Simulation summary

| formula | space group | case | functional | mean NN distance [Å] | height difference between the highest and lowest nuclei in the film [Å] | minimum nearest-neighbour distance [Å] |
|---|---|---|---|---|---|---|
| Y3Al2 | P42/mnm | (100) surface, 16.5 Å film | GGA-PBE | 2.990 | 15.62 | 2.758 |